Q: What does HSE06 on r2SCAN geometries give for an O atom (bonded to 2 In and 2 Ga; to 3 In and 2 Ga without the defect; 3.65 Å from the defect) at interstitial H (charge -1; as a hydroxyl; nearest metals Ga at 2.3 Å, In at 2.4 Å, Ga at 2.4 Å, Ga at 2.6 Å and In at 3.0 Å) in amorphous InGaZnO4 (remark: such values missed their lab check; a learned potential made the glass; metals trap two of the electrons, and in HSE06 such forms are almost never as stable as charge +1; includes a lasting rearrangement of the glass)?
A: The NQCC C_Q for ¹⁷O is 5.05 MHz.

Task: estimate the HSE06 on r2SCAN geometries result for an O atom (neighbours Ga at 1.79 Å (which has 4 O), Ga at 1.80 Å (4 O); 2.17 Å from the defect) at an O vacancy holding one H (charge +1; as H on metal; the missing O was bonded to 2 In and 1 Ga; nearest metals In at 1.9 Å, In at 2.1 Å, Ga at 2.6 Å, Ga at 3.1 Å and Ga at 3.3 Å) in amorphous In-Ga mixed oxide with a molar In-to-Ga ratio of 2:1 (remark: such values missed their lab check; a learned potential made the glass; the sign means little, as η is near 1).
Answer: NQCC C_Q for ¹⁷O -4.90 MHz and EFG tensor asymmetry 0.97

Task: estimate the LAK on r2SCAN geometries result for an O atom (bonded to 3 In and 1 Ga; 3.24 Å from the defect) at an O vacancy holding two H (charge 0; as two H on metals; the missing O was bonded to 1 Ga and 3 Zn; nearest metals Zn at 1.7 Å, Zn at 1.9 Å, Zn at 1.9 Å, Ga at 2.4 Å and In at 3.5 Å) in amorphous mixed oxide of indium, gallium and zinc in the atomic proportions 1:2:1 (remark: such values missed their lab check; a learned potential made the glass; includes a lasting rearrangement of the glass).
Answer: NQCC C_Q for ¹⁷O -3.00 MHz

Task: estimate the r2SCAN with semicore states result for an O atom (bonded to 2 In, 1 Ga and 1 Zn at 1.85 to 2.34 Å) in amorphous mixed oxide of indium, gallium and zinc in the atomic proportions 5:1:3 (defect-free, quenched sample 1) (remark: such values missed their lab check; a learned potential made the glass).
Answer: NQCC C_Q for ¹⁷O -2.69 MHz

Task: estimate the HSE06 on r2SCAN geometries result for an O atom (bonded to 3 Ga; 2.18 Å from the defect) at an O vacancy (charge +2; the missing O was bonded to 2 In and 2 Ga; nearest metals In at 2.2 Å, Ga at 2.2 Å, Ga at 2.3 Å, In at 2.4 Å and In at 3.0 Å) in amorphous mixed oxide of indium, gallium and zinc in the atomic proportions 3:2:1 (remark: such values missed their lab check; a learned potential made the glass; includes a lasting rearrangement of the glass).
Answer: NQCC C_Q for ¹⁷O 6.30 MHz

Task: estimate the LAK on r2SCAN geometries result for an O atom (bonded to 3 In and 1 Ga at 1.90 to 2.27 Å) in amorphous mixed oxide of indium, gallium and zinc in the atomic proportions 10:1:1 (defect-free, quenched sample 3) (remark: such values missed their lab check; a learned potential made the glass).
Answer: NQCC C_Q for ¹⁷O -2.56 MHz

Q: What does LAK on r2SCAN geometries give for an O atom (bonded to 2 In and 2 Zn; 3.79 Å from the defect) at interstitial H (charge +1; as a hydroxyl; nearest metals Ga at 2.3 Å, Zn at 2.4 Å, Ga at 2.5 Å, Ga at 2.9 Å and In at 3.3 Å) in amorphous mixed oxide of indium, gallium and zinc in the atomic proportions 2:1:2 (remark: such values missed their lab check; a learned potential made the glass; includes a lasting rearrangement of the glass)?
A: The NQCC C_Q for ¹⁷O is -2.10 MHz.

Task: estimate the r2SCAN with semicore states result for an O atom (bonded to 4 In at 2.13 to 2.59 Å) in amorphous In-Ga mixed oxide with a molar In-to-Ga ratio of 3:1 (defect-free, quenched sample 1) (remark: such values missed their lab check; a learned potential made the glass).
Answer: NQCC C_Q for ¹⁷O 3.92 MHz

Task: estimate the r2SCAN result for an O atom (bonded to 1 In and 2 Ga at 1.84 to 2.11 Å) in amorphous mixed oxide of indium, gallium and zinc in the atomic proportions 1:3:2 (defect-free, quenched sample 1) (remark: such values missed their lab check; a learned potential made the glass).
Answer: NQCC C_Q for ¹⁷O 5.12 MHz and EFG tensor asymmetry 0.41

Task: estimate the r2SCAN with semicore states result for an O atom (bonded to 3 In at 2.04 to 2.08 Å) in amorphous mixed oxide of indium, gallium and zinc in the atomic proportions 4:1:1 (defect-free, quenched sample 1) (remark: such values missed their lab check; a learned potential made the glass).
Answer: NQCC C_Q for ¹⁷O 4.93 MHz

Q: What does HSE06 on r2SCAN geometries give for an O atom (bonded to 3 Ga at 1.88 to 1.99 Å) in amorphous Ga-Zn mixed oxide with a molar Ga-to-Zn ratio of 5:1 (defect-free, quenched sample 2) (remark: such values missed their lab check; a learned potential made the glass)?
A: The NQCC C_Q for ¹⁷O is 4.93 MHz.

Task: estimate the LAK on r2SCAN geometries result for an O atom (bonded to 4 In; 2.58 Å from the defect) at interstitial H (charge -1; as H on metal; nearest metals In at 1.8 Å, In at 2.3 Å, In at 2.5 Å, In at 2.5 Å and In at 3.2 Å) in In2O3 with an amorphous structure (remark: such values missed their lab check; a learned potential made the glass; usually not the lowest form at this charge).
Answer: NQCC C_Q for ¹⁷O -2.56 MHz